{"formula": "HBr adsorbed on the fluorinated m-ZrO2(-111) surface with a surface F density of 18.0 nm⁻²", "case": "molecular adsorption, coverage 0.75 nm⁻²", "xc": "r2SCAN+rVV10", "remark": "the surface is metastable, as it has a lower form", "shortest Br-Zr bond length between adsorbate and surface [angstrom]": 3.37, "largest change in Br-H bond length on adsorption [angstrom]": 0.006}